Computed values

compound & space group & system & functional & remark & surface energy [J/m2] \\
\hline
Rh3In & I4/mmm & (100) surface, 7.9 Å film & DFT-r2SCAN & - & 2.0 \\
Pd2 Sn1 Y1 & #194 & (10-10) facet, 11.8 Å thick & optB86b-vdW & doubtful: it includes the strain energy of another functional's geometry & 1.7 \\